First-principles data

Q: What does HSE give for the monoclinic Rh2SrAs2(001) surface (P2_1/c) (film 12.6 angstroms in thickness)?
A: The theoretical band gap Eg is 0.00 eV.

Task: estimate the r2SCAN+SOC result for the orthorhombic AlCu5Pt6(010) surface (Cmmm) (film 17.6 angstroms in thickness).
Answer: density of states N(E) averaged over approximately EF ± 0.2 eV 0.519 states/eV per atom

Q: What does r2SCAN+SOC give for the (110) surface of L10 CoNi (P4/mmm) (5.1 Å film)?
A: The net magnetization is 1.36 μB/atom.

Task: estimate the r²SCAN result for a Pb substitutional on Mg in antifluorite Mg2Si (site fraction 1/16).
Answer: a-axis length 6.385 Å, average distance from the dopant site to its 4 nearest neighbors 2.860 Å and volume change per atom 2.759 %